First-principles data

According to r²SCAN, a Sn substitutional on Al in YAlGeO5 (space group Pbam) (1 of 4 replaced) has an energy of substitution of 7.33 eV.

At the HSE06 level, Pt4NiAl2Co3 (space group Amm2) shows a net spin moment of 0.76 μB per atom.